DFT results

r2SCAN on HSE06 geometries run on hexagonal lanthanum sesquioxide, Y on the La site (Y(La)), charge -1, spin 1/2, about Cs symmetry, nucleus: La with 7 O at 2.30 to 2.76 Å, 6.74 Å from the atom with the most spin (remark: the defect's images may have set the spin's place) finished: net spin within the atom's Voronoi cell = 0.007 electrons
HSE06+D3(BJ) run on an S vacancy with added 2 F near the interface of amorphous Al2O3 on monolayer MoS2, 1.5 Å into the monolayer MoS2 from interface 1 (remark: one site in one model; includes a wider rearrangement of the stack; its depth differs with its charge; not checked against measurements) finished: binding energy of 2 F relative to free atoms (positive = bound), in charge state 0 before and after = 7.86 eV, binding energy (positive if bound) relative to 2 free F atoms (Fermi level at the VBM of monolayer MoS2) = 7.75 eV, binding energy (positive if bound) relative to 2 free F atoms (Fermi level at mid-gap of monolayer MoS2) = 7.86 eV